First-principles data

Formula	Case	Theory	Remark	Potential energy referenced to the undisturbed surface and a distant projectile [eV]
bare W(110)	one impact of a neutral 50 eV Ar atom, incident at 55° from the normal, on a line that passes 1.26 Å from W at the top and 1.01 Å from W at the top, slab at 0 K, at the moment of the greatest force on the projectile	r2SCAN+rVV10 on r2SCAN geometries	not checked against measurements; one trajectory, not a mean	17.20
fluorinated monoclinic HfO2(-111), with 18.3 F per nm², after adding 6.1 HF per nm²	one impact of a neutral 50 eV Ar atom, incident along the normal, on a line that passes 1.12 Å from H 2.2 Å below the top and 0.58 Å from O 2.9 Å below the top, slab at 0 K, at the moment of the greatest force on the projectile	PBEsol on r2SCAN geometries	not checked against measurements; one trajectory, not a mean	15.41
pristine TiN(100)	one impact of a neutral 5 eV F atom, incident along the normal, aimed at a point 0.1 Å from the highest Ti atom, on a line that passes 0.10 Å from Ti 0.2 Å below the top and 0.10 Å from N 2.2 Å below the top, slab at 0 K, at the moment of the greatest force on the projectile	PBEsol on r2SCAN geometries	not checked against measurements; one trajectory, not a mean	3.46
freestanding 1L h-BN	one impact of a neutral 25 eV Cl atom, incident along the normal, on a line that passes 0.71 Å from B at the top and 0.73 Å from N at the top, slab at 0 K, at the moment of the greatest force on the projectile	r2SCAN+rVV10 on r2SCAN geometries	not checked against measurements; one trajectory, not a mean	11.64